First-principles data

Chromium substituting for germanium (CrGe) in rutile germania (charge +1, spin 1/2, about D2h symmetry, nucleus: O with 1 Cr at 1.84 Å and 2 Ge at 1.90 to 1.96 Å, 1.84 Å from the atom with the most spin, mean of 4 alike) was studied in r2SCAN on HSE06 geometries, where its quadrupole coupling eQVzz/h of ¹⁷O equals 3.53 MHz and its net spin on the atom (in its Voronoi cell) equals -0.046 electrons. Within r2SCAN-D4//ωB97X-D3(BJ), the reactant complex of the gas-phase protolysis TaH3Cp2 + HCOOH → TaH3(HCOO)Cp + CpH (multiplicity = 1) (remark: not checked against measurements) is found to have an enthalpy at 298 K relative to the separated reactants of -40.2 kJ/mol. Within DFT-r2SCAN, Co on a Si site at the Σ5 (210)[001] symmetric tilt grain boundary of CaF2-type NiSi$_{2}$ (Si substitutional site, 2.4 Å off the boundary plane, 1 solute/1.30 nm²) (remark: not checked against measurements) is found to have a segregation energy from a substitutional site in bulk NiSi2 (negative if bound) of -0.21 eV. Within DFT-PBEsol, the band of the Si-O stretch of OH bonded to Si (mixed with the bend of OH bonded to Si; motion of the slab's own bonds; 5 modes per cell) at the reacting site before the step O-H* + Hf(NEt2)4 → O-Hf(NEt2)3* + HNEt2 on low-cristobalite SiO$_{2}$(101) (single-silanol coverage: 4.9 nm⁻²) (1.6 nm² surface cell) (remark: such values missed their lab check in r2SCAN+rVV10) is found to have a harmonic wavenumber (intensity-weighted mean) of 905 cm-1. A Ga atom (neighbours O at 1.82, 1.85 and 1.93 Å; nearest metal Ga at 2.61 Å; 3.27 Å from the defect) with the most spin in its sphere at an O vacancy holding one H (charge 0; as H on metal; the missing O was bonded to 3 Ga; nearest metals Ga at 1.5 Å, Ga at 2.0 Å, Ga at 3.0 Å, Ga at 3.2 Å and Ga at 3.3 Å) in non-crystalline Ga$_{2}$O$_{3}$ was studied in HSE06 on r2SCAN geometries (remark: a learned potential made the glass; this form is never the stable one in HSE06), where its net s spin on the atom (in its PAW sphere) equals 0.107 electrons, its net p spin on the atom (in its PAW sphere) equals 0.102 electrons and its net d spin on the atom (in its PAW sphere) equals 0.016 electrons. A Zn atom (bonded to 5 O; to 4 O without the defect; 3.07 Å from the defect) at an O vacancy with one H 4.1 Å away (charge -1; as H on metal; the missing O was bonded to 3 In and 1 Ga; the metals nearest to the vacant site are In at 1.6 Å, In at 1.7 Å, In at 2.5 Å, In at 3.3 Å and In at 3.4 Å) in amorphous In-Ga-Zn oxide (In:Ga:Zn = 4:1:1) was studied in LAK on r2SCAN geometries (remark: such values missed their lab check; a learned potential made the glass; it may ionize in a larger cell; metals trap two of the electrons, and in HSE06 such forms are almost never as stable as charge +1), where its quadrupole coupling C_Q of ⁶⁷Zn equals -26.8 MHz. Within DFT-r2SCAN, an H atom (neighbours Ga at 1.63 Å (which has 3 O), In at 2.27 Å (5 O); nearest O at 2.63 and 2.65 Å) at an O vacancy holding one H (charge 0; as H on metal; the missing O was bonded to 3 Ga; nearest metals Ga at 1.6 Å, Ga at 1.9 Å, Ga at 2.3 Å, In at 3.3 Å and In at 3.7 Å) in amorphous In-Ga oxide (In:Ga = 1:2) (remark: not checked against measurements; a learned potential made the glass; it may ionize in a larger cell; this form is never the stable one in HSE06) is found to have an isotropic ¹H hyperfine coupling of 174 MHz, a principal ¹H hyperfine value (smallest in size) of 170 MHz, a principal ¹H hyperfine value (middle in size) of 173 MHz and a principal ¹H hyperfine value (largest in size) of 180 MHz. K dissolved in HfB$_{2}$ (hafnium diboride) (P6/mmm) (Δμ$_{i}$ ≤ 0 and vacancy E$_{f}$ ≥ 0 as the only bounds on the rich limits, no limits from other compounds) was studied in PBEsol on r2SCAN geometries (remark: the same calculation in r2SCAN missed its lab check; may not be converged with the cell's size; this route is in doubt), where its equilibrium activation energy of diffusion by Hf vacancies, from its most stable site (Hf-rich) equals 11.10 eV and its equilibrium activation energy of diffusion by Hf vacancies, from its most stable site (B-rich) equals 7.87 eV. An ordered monolayer of the thiol C6H6S (R-SH → RS* + ½ H2, R = phenyl) on (0001) face of bare titanium was studied in r2SCAN+rVV10 on rev-vdW-DF2 geometries (remark: not checked against measurements; r2SCAN+rVV10's magnetism here may be an artefact; a small difference, which magnifies errors; at one density or more, a ring has leant over, and binds through its carbons; at one density or more, a packing with broken molecules is lower, so the layer may not last; at one density or more, without spin, though the layer may be magnetic), where its reaction energy per added molecule (on going from 3.37 to 3.85 per nm², negative if favourable) equals -8.9 eV. the splitting of adsorbed CNH into adsorbed CN and one hydrogen adatom on the silicon-terminated (210) face of HfSi (axis lengths b < c < a) was studied in harmonic transition-state theory on optB88-vdW//rev-vdW-DF2 (remark: the same calculation in rev-vdW-DF2 missed its lab check on barriers), where its log10 of the forward rate constant in s⁻¹ (200 °C) equals 4.6, its log10 of the forward rate constant in s⁻¹ (300 °C) equals 6.2, its log10 of the forward rate constant in s⁻¹ (400 °C) equals 7.3 and its log10 of the backward rate constant in s⁻¹ (300 °C, per site at unit coverages) equals 4.7. LiRh$_{3}$ (Imm2) was studied in DFT-r2SCAN (remark: not checked against measurements), where its share of the Fermi surface area (open sheets) equals 78 %, its share of the Fermi surface area (closed hole pockets) equals 17 % and its share of the Fermi surface area (closed electron pockets) equals 5 %. A Ga atom (bonded to 4 O at 1.82 to 1.93 Å) (the higher in coupling of 2 such) in amorphous multicomponent oxide with In, Ga and Zn cations in a mole ratio of 1:2:1 (defect-free, melt-quenched sample 7) was studied in LAK on r2SCAN geometries (remark: such values missed their lab check; a learned potential made the glass), where its quadrupole coupling C_Q of ⁷¹Ga equals 19.7 MHz. Arsenic substituting for nitrogen (AsN) in β-silicon nitride (P6$_{3}$/m) (6h site of nitrogen, -2 charge state, off-site relaxed As, no scattering by free carriers, 1·10²⁰ defects per cm³) was studied in r2SCAN + T-matrix and Boltzmann transport (remark: this method missed its lab check on dopants that give free carriers; the defect's scattering is probably a little low; this method makes the pure crystal's conductivity far too high), where its mean phonon-defect scattering rate (2 THz) equals 2.3 ns⁻¹, its mean phonon-defect scattering rate (3 THz) equals 130 ns⁻¹, its mean phonon-defect scattering rate (4 THz) equals 98 ns⁻¹, its mean phonon-defect scattering rate (6 THz) equals 210 ns⁻¹, its mean phonon-defect scattering rate (8 THz) equals 210 ns⁻¹ and its mean phonon-defect scattering rate (12 THz) equals 220 ns⁻¹. gaseous RuCpH(CO)2 (name: dicarbonyl(cyclopentadienyl)hydridoruthenium) was studied in G0W0@ωB97X-D3(BJ)//ωB97X-D3(BJ) (remark: not checked against measurements), where its binding energy of occupied level 13 (counted from the highest, with levels of like energy grouped) equals 18.2 eV, its binding energy of occupied level 14 (counted from the highest, with levels of like energy grouped) equals 18.4 eV, its binding energy of occupied level 15 (counted from the highest, with levels of like energy grouped) equals 18.5 eV, its binding energy of occupied level 16 (counted from the highest, with levels of like energy grouped) equals 18.6 eV, its binding energy of occupied level 17 (counted from the highest, with levels of like energy grouped) equals 18.6 eV and its binding energy of occupied level 18 (counted from the highest, with levels of like energy grouped) equals 23.2 eV. Within ωB97X-D3(BJ), the post-reactive complex for WH$_{3}$Br$_{2}$ + SiH$_{4}$ → WH$_{4}$Br + SiH$_{3}$Br (ligand exchange, gas phase) (multiplicity = 2) is found to have an entropy at 298 K and 1 bar relative to the separated reactants of -156.0 J/(mol K), a W-Si distance (additional bond between the two reactants) of 2.48 Å, a W-Si Mayer bond order (additional bond between the two reactants) of 0.64, a W-H distance (additional bond between the two reactants) of 1.85 Å, a W-H Mayer bond order (additional bond between the two reactants) of 0.40 and a total Hirshfeld charge on the first reactant's atoms of -0.11 e. Within rev-vdW-DF2, the reaction Al(acac)(CH3)2* → Al(acac)(CH3)* + CH3* on Al-terminated Ni2Al3(10-11) (acac: acetylacetonate) is found to have a Al-C distance in the transition state (breaking bond) of 2.11 Å, a magnitude of the transition state's imaginary frequency (rigid slab) of 50 cm-1, a net Bader charge on the adsorbate in the transition state of -1.86 e and a zero-point correction to the forward barrier of 0.00 eV. Within r2SCAN molecular dynamics, the recoil ejection of HfF5 from the surface of rearranged form of amorphous HfO2 with F, then modified (added HF: 6.7 per nm²) (kick along the outward normal to the group HfF5 as a whole with ligands that it shared with its neighbours, which has 2 Hf-F and 3 F-Hf bonds to the surface and whose Hf lies 1.62 Å below the highest atom, 1.19 nm² cell at 0 K, one trajectory after a recoil of 12.83 eV) (remark: may be off, as the trajectory didn't conserve energy well; a learned potential made the glass) is found to have a kinetic energy of the HfF5 along the normal (at 148.3 fs) of 6.15 eV, a kinetic energy of the HfF5 along the normal (at 172.3 fs) of 5.93 eV, a kinetic energy of the HfF5 along the normal (at 197.8 fs) of 5.74 eV, a kinetic energy of the HfF5 along the normal (at 223.3 fs) of 5.57 eV, a kinetic energy of the HfF5 along the normal (at 248.8 fs) of 5.39 eV and a kinetic energy of the HfF5 along the normal (at 274.3 fs) of 5.21 eV. the reaction TiCpCl* → Ti(Cp)* + Cl* on Si/Ti-terminated Ti5Si3(0001) was studied in RPBE//rev-vdW-DF2 (remark: the program warned about an electronic state), where its activation barrier from the adsorbed reactant equals 0.11 eV. gaseous MoMe(CO) (name: carbonyl(methyl)molybdenum) was studied in G0W0@ωB97X-D3(BJ)//ωB97X-D3(BJ) (remark: not checked against measurements), where its binding energy of occupied level 7 (counted from the highest, with levels of like energy grouped) equals 15.3 eV, its binding energy of occupied level 8 (counted from the highest, with levels of like energy grouped) equals 15.9 eV, its binding energy of occupied level 9 (counted from the highest, with levels of like energy grouped) equals 16.3 eV, its binding energy of occupied level 10 (counted from the highest, with levels of like energy grouped) equals 16.7 eV, its binding energy of occupied level 11 (counted from the highest, with levels of like energy grouped) equals 19.6 eV and its binding energy of occupied level 12 (counted from the highest, with levels of like energy grouped) equals 20.7 eV. Within HSE06 ΔSCF on r2SCAN+rVV10 geometries, a C atom (bonded to H, N and 2 C; C-N 1.48 Å, C-C 1.53 to 1.54 Å) of intact adsorbed SiH3(NiPr2) on monoclinic ZrO$_{2}$($\bar{1}$11) hydroxylated to 4.5 bridged OH groups/nm² (surface coverage 0.75 nm⁻²) (remark: not checked against measurements; a bond of the surface opens) is found to have a core-level C 1s binding-energy shift (relative to C bonded to H, N and 2 C in gaseous SiH3(NiPr2)) of -1.41 eV. A C atom (in C2H5Zn; bonded to 2 H, C and Zn) of the adsorbed product of the step O-H* + ZnEt2 → O-ZnEt* + C2H6 on (111) surface of TiN with a full oxygen overlayer where the next nitrogen layer would lie and hydrogen on every third oxygen atom (surface coverage 1.08 nm⁻²) was studied in RPBE ΔSCF on r2SCAN+rVV10 geometries (remark: not checked against measurements; an idealized termination; the product may have lower forms; the hole is probably overscreened in this small cell), where its core-level C 1s binding-energy shift (relative to C bonded to 2 H, C and Zn in gaseous ZnEt2, after adding the adsorbate-free surface's work function) equals -1.45 eV. Within HISS, carbon substituting for lanthanum (CLa) in hexagonal lanthana (P$\bar{3}$m1) (total magnetic moment 3 μB for q = +4 and 2 μB for q = +3, metastable configuration at q = +3) (remark: it has rearranged away from the named sites; the same atoms are lower as another defect; the spin is unsure; the host also self-traps holes; such values missed their lab check) is found to have a vertical photoionization energy (hole release from charge +4) of 2.15 eV. A Zn atom (bonded to 4 O; 2.45 Å from the defect) at an O vacancy holding two H (charge 0; as two H on metals; the missing O was bonded to 1 In and 2 Zn; nearest metals Zn at 1.9 Å, In at 2.1 Å, Zn at 2.1 Å, Zn at 2.8 Å and Zn at 3.0 Å) in amorphous multicomponent oxide with In, Ga and Zn cations in a mole ratio of 5:1:6 was studied in DFT-r2SCAN (remark: not checked against measurements; a learned potential made the glass; includes a lasting rearrangement of the glass; with the core hole its sign may differ), where its initial-state Zn 1s binding-energy shift (relative to its element's mean in the defect-free film) equals -0.22 eV and its initial-state Zn 1s binding-energy shift (relative to the same atom without the defect) equals -0.18 eV. Within ωB97M-V//ωB97X-D3(BJ), gaseous AsH2(NiPr2) (name: (diisopropylamino)arsine) (remark: the ion is at best metastable) is found to have a change in the cation's energy on relaxing from the neutral's geometry of -0.54 eV. Within r2SCAN on HSE06 geometries, the lanthanum-carbon pair (LaAl–CAl) in sapphire (aluminum oxide) (charge -2, spin 1/2, about C1 symmetry, nucleus: O with 1 C at 1.41 Å, 2 Al at 1.87 to 1.91 Å and 1 La at 2.19 Å, 1.41 Å from the atom with the most spin) is found to have a quadrupole coupling eQVzz/h of ¹⁷O of -7.27 MHz and a net spin on the atom (in its Voronoi cell) of 0.056 electrons. Al(N(CH3)2)3 adsorbed on Al-terminated RuAl(100) precovered with 1.9 dmbd per nm² (1.61 nm² cell, dmbd: 2,3-dimethylbutadiene) was studied in rev-vdW-DF2, where its net Bader charge on the adsorbate equals -0.02 e, its work function change on adsorption equals 0.01 eV and its highest harmonic wavenumber of the adsorbate equals 3010 cm-1. Within B2GP-PLYP-D3(BJ)//ωB97X-D3(BJ), the EI fragmentation NbCl$_{5}$(C$_{2}$H$_{4}$) + e⁻ → [C$_{2}$H$_{4}$]⁺ + NbCl$_{5}$ + 2e⁻ (gas phase) (remark: not checked against measurements) is found to have a thermochemical threshold energy at 0 K of 10.58 eV. Within RPBE//rev-vdW-DF2, the elementary step CH$_{2}$C(O)CHC(CH)O* + * → CH$_{2}$C(O)CHCO* + CH* on Pt(111) (remark: not checked against measurements) is found to have a reaction energy (each species adsorbed separately) of -0.70 eV. A surface Mo atom (bonded to 10 Mo, and to Zn of the adsorbate; level with the adsorbate-free surface's top heavy atom; one of 3 alike) beside intact adsorbed ZnMe2 on clean (110) surface of molybdenum (surface coverage 0.89 nm⁻²) was studied in r2SCAN ΔSCF on r2SCAN+rVV10 geometries (remark: its lab check passed, but had no case like this; at best metastable, as a reacted form is lower), where its core-level Mo 3d5/2 binding energy (from the Fermi level, calibrated to one measured line) equals 227.67 eV, its core-level Mo 3d5/2 binding-energy shift (relative to the substrate's own line) equals -0.22 eV, its initial-state part of the Mo 3d5/2 shift (relative to the substrate's own line) equals -0.09 eV and its final-state (screening) part of the Mo 3d5/2 shift (relative to the substrate's own line) equals -0.13 eV. An O atom (bonded to 4 Ga at 1.94 to 2.01 Å) in amorphous In-Ga-Zn oxide (In:Ga:Zn = 1:4:1) (defect-free, quenched sample 7) was studied in LAK on r2SCAN geometries (remark: such values missed their lab check; a learned potential made the glass), where its quadrupole coupling C_Q of ¹⁷O equals -1.51 MHz. gaseous AlBr3(NCMe) (name: (acetonitrile)tribromoaluminium) was studied in G0W0@ωB97X-D3(BJ)//ωB97X-D3(BJ) (remark: not checked against measurements), where its binding energy of occupied level 8 (counted from the highest, with levels of like energy grouped) equals 18.0 eV, its binding energy of occupied level 9 (counted from the highest, with levels of like energy grouped) equals 19.6 eV, its binding energy of occupied level 10 (counted from the highest, with levels of like energy grouped) equals 23.2 eV, its binding energy of occupied level 11 (counted from the highest, with levels of like energy grouped) equals 26.9 eV and its binding energy of occupied level 12 (counted from the highest, with levels of like energy grouped) equals 31.3 eV. An O atom (bonded to 1 Si at 1.64 Å, 1 Hf at 2.21 Å and 1 Zr at 2.21 Å; 4.5 Å from the defect's centre; 0.9 Å into the amorphous Hf0.5Zr0.5O2 from the interface) at an O vacancy (charge 0; 3.1 Å into the amorphous SiO2 from the interface) in a stack of non-crystalline Hf$_{0.5}$Zr$_{0.5}$O$_{2}$ layer over a non-crystalline SiO$_{2}$ underlayer was studied in DFT-HSE06 (remark: one small model of the interface), where its intrinsic-atomic-orbital (IAO) charge of O (ground state) equals -0.86 e.